Calculated properties

With PBEsol, we obtain for Li2SrSe2 (P-3m1) a volume of 23 Å³ per atom. With HSE06, we obtain for RbVOCl₄ (C2) a theoretical band gap of 2.6 eV. Calculations on ScAl2N3 (I-4m2) (at 2.5 GPa) with WC yield a theoretical band gap of 2.3 eV. With PBEsol, we obtain for hafnium monosulfide (I4₁md) (on the lattice of TiS) a theoretical band gap of 0.0 eV. Calculations on TiGeAs (I4mm) with HSE06 yield a theoretical band gap of 0.0 eV. With PET-OMat-S (machine-learned potential), we obtain for WPdCu (Cmcm) a volume of 14 Å³ per atom. Calculations on Sr2CdH6 (Fm-3m) with r2SCAN+D3(BJ) yield a hole mass (harmonic mean over directions) of 0.305 m_e. Calculations on Y₂La₄Pd₃Pt₃ (I4/mmm) with r2SCAN+SOC (remark: doubtful: it includes the strain energy of another functional's geometry) yield a formation energy of -1.0 eV per atom. With HSE06, we obtain for CaHgCl₂ (R3̄m) a theoretical band gap of 3.6 eV. Calculations on NbMo₃Se₇Te (P3m1) (at 4.5 GPa) with rVV10 yield a volume of 21 Å³ per atom. Calculations on BeCdHgZnS4 (Pm) with PET-MAD-S 1.6 (machine-learned potential) yield a shear modulus (Hill average) of 26.64 GPa, a Young's modulus (Hill average) of 70.91 GPa, a Poisson's ratio (Hill average) of 0.331, a longitudinal speed of sound in a polycrystal of 4.532 km/s, a transverse speed of sound in a polycrystal of 2.279 km/s and an elastic Debye temperature of 276.4 K. With MACE-MPA-0 (machine-learned potential), we obtain for Ti₂SnO₆ (P3̄1m) a bulk modulus of 196 GPa. With MACE-MPA-0+D3(BJ) (machine-learned potential), we obtain for YScCu₂O₄ (P3̄m1) (remark: without LO-TO splitting) a highest zone-center phonon frequency of 732 cm⁻¹. With MACE-MPA-0 (machine-learned potential), we obtain for MoRh₂Cu (I4/mmm) a shear modulus (Hill average) of 105.3 GPa, a Young's modulus (Hill average) of 276.0 GPa, an elastic constant C11 of 341.6 GPa, an elastic constant C12 of 207.7 GPa, an elastic constant C13 of 195.7 GPa and an elastic constant C33 of 306.7 GPa. Calculations on Hf₂ZrVN₄ (Pmm2) with PET-MAD-S 1.6 (machine-learned potential) yield a formation energy of -1.7 eV per atom. With PBEsol, we obtain for ordered Cs₀.₄Rb₀.₆H (C2/m) a volume of 28 Å³ per atom. With PET-OMAD-S (machine-learned potential), we obtain for MgNb₂Ni₃ (P4/mmm) (-1.6% biaxial strain in the (001) plane) an energy relative to the unstrained cell of 3.780 meV/atom and a mean in-plane stress, positive in tension of -2.931 GPa. Calculations on BeSiSb₂ (I4̄2d) with r2SCAN yield an elastic constant C13 of 39.79 GPa, an elastic constant C33 of 107.3 GPa, an elastic constant C44 of 53.97 GPa, a Poisson's ratio (Hill average) of 0.211, a longitudinal speed of sound in a polycrystal of 5.081 km/s and a transverse speed of sound in a polycrystal of 3.074 km/s. With HSE12s, we obtain for C15 ZrNi₂ a density of states within about 0.2 eV of the Fermi level of 0.607 states/eV per atom. Calculations on Rb2NbMnF6 (Fm-3m) with r2SCAN yield a formation energy of -2.8 eV per atom. With r2SCAN, we obtain for FeSi-type RuSi (P213) (-1% biaxial strain in the (111) plane) a lattice constant a of 4.687 Å, a density of 8.334 g/cm³, a mean distance to the nearest neighbour of 2.375 Å, a shortest distance from Si to its first shell of neighbours of 2.369 Å, a longest distance from Si to its first shell of neighbours of 2.939 Å and a strain normal to the (111) plane of 0.617 %. In the lab, unstrained RuSi (FeSi type, P213) shows a = 4.703 Å and a density of 8.25 g/cm³. Calculations on GaAl₂P₂N (Imm2) with r2SCAN yield a volume of 17 Å³ per atom. With PBEsol, we obtain for HfPd₂ (P6/mmm) a density of states within about 0.2 eV of the Fermi level of 0.806 states/eV per atom and a mean Fermi velocity of 5.253 10⁵ m/s. Calculations on CrNi₂ (P6₃/mmc) with r2SCAN (remark: doubtful) yield a formation energy of 0.2 eV per atom.